formula  symmetry  case  method  directionally averaged lattice thermal conductivity κL at 300 K from the r2SCAN phonon BTE [W/m-K]  minimum principal component of κph(300 K) from the BTE at the r²SCAN level [W/m-K]  highest-to-lowest directional ratio of lattice thermal conductivity κl at 300 K obtained by solving the BTE with r2SCAN force constants  r2SCAN+vdW average phonon linewidth-to-frequency ratio at 300 K [%]  wave-like tunneling fraction of the lattice thermal conductivity at 300 K from r2SCAN with van der Waals corrections [%]
Cs₅SnP₃ (cesium tin phosphide)  No. 14  temperature: 300  Boltzmann equation in r2SCAN+rVV10  0.26  0.24  1.16  5.0  51